Computed values

Formula, Symmetry, Theory, Result
VMnCAs, P-3m1, r2SCAN, electric field gradient (EFG) V_zz at vanadium nuclei 0.16 ×10²¹ V/m²; EFG asymmetry (V) 0.87; magnitude of C_Q(V) 0.199 MHz; highest NQR transition frequency for V 0.039 MHz; electric field gradient (EFG) V_zz at manganese nuclei -1.28 ×10²¹ V/m²; EFG asymmetry (Mn) 0.44
HfRu3Ta2, P4/mmm, r2SCAN, electronic density of states at the Fermi level N(E_F) 0.81 per eV per atom
O4Sr2Ta, I4/mmm, r2SCAN, E_f -3.06 eV per atom
Ni3Sc2Zr, Cmmm, r2SCAN, bulk modulus B_0 121 GPa
Ra4Au, Pm-3m, r2SCAN, average volume per atom 61.9 Å³ per atom
BaO3Si, C2/c, r2SCAN, "Pugh ratio (K/G) 2.05; speed of sound (longitudinal) 5.24 km/s; transverse speed of sound 2.85 km/s; mean sound velocity v_m 3.18 km/s; T_D 367 K; κ_L,min 0.92 W/(m K)"
H4Li6O, Cmcm, HSE06, computed VBM–CBM gap 4.80 eV
Ba(NH3)2Se2, P-1, HSE06, computed VBM–CBM gap 2.42 eV
Ca3Ge2Si2, Immm, r2SCAN, intraband plasma frequency 3.57 eV; rms Fermi velocity ⟨v_F²⟩^(1/2) 4.86 ×10⁵ m/s; ρ_0 × λ 19.7 ×10⁻¹⁶ Ω m²; plasma frequency along the direction where it is lowest 2.91 eV; plasma frequency along the direction where it is highest 4.55 eV; resistivity × MFP along the best axis 13.0 ×10⁻¹⁶ Ω m²
CuIr3La2Sb4, P-4m2, r2SCAN, electric field gradient (EFG) V_zz at lanthanum nuclei -3.21 ×10²¹ V/m²; EFG asymmetry (La) 0.38; magnitude of C_Q(La) 16.0 MHz; highest NQR transition frequency for La 3.38 MHz; electric field gradient (EFG) V_zz at copper nuclei -0.88 ×10²¹ V/m²; EFG asymmetry (Cu) 0.00
AgAlLa2S5, Cmc21, r2SCAN, mean Ag Bader volume 18.4 Å^3; mean La Bader volume 20.6 Å^3; mean Al Bader volume 5.3 Å^3; mean S Bader volume 26.8 Å^3
Ag4TiZn5, P4/mmm, r2SCAN, magnetic polarization J 0.076 T; degree of spin polarisation at the Fermi energy 8 %
Bi2CsKO4, C2, r2SCAN+SOC, VB spin splitting 0.00 meV; linear spin-splitting coefficient for holes 0.06 eV Å; magnitude of the conduction-band spin splitting 45 meV
Cl6InMgTl, P-31c, r2SCAN+SOC, VB spin splitting 0.00 meV; linear spin-splitting coefficient for holes 0.00 eV Å; magnitude of the conduction-band spin splitting 0.00 meV; conduction-band spin-splitting constant α 0.00 eV Å
Pt2RuZr, P4/mmm, r2SCAN, λ at the reflectance dip 650 nm; reflectivity at the dip wavelength 48 %
TiBi4, P4/mcc, r2SCAN+rVV10, total DOS at the Fermi energy calculated with SOC 0.59 per eV per atom